Computed values

Ga₂AlN₃ [Imm2] by PBE -> lattice parameter a 3.183 Å, cell length b 9.548 Å, unit cell dimension c 4.495 Å, volumetric mass density 5.068 g/cm³, mean nearest-neighbour distance 1.924 Å, minimum nearest-neighbour distance 1.899 Å
Cd2PCl [R3m] by r2SCAN+D4 -> V/N 27.5 A^3/atom
rock-salt ZnO [Fm-3m], (001) surface, 4.3 Å film by PBEsol -> E_vac − E_CBM 4.47 eV [experiment: ZnO (P63mc): electron affinity = 4.2 eV]
SrMg2Sb2 [P-3m1], neutral Sr-on-Mg antisite, 30-atom cell, from the pure elements by MACE-MPA-0 (machine-learned potential) -> formation energy E_f -0.03 eV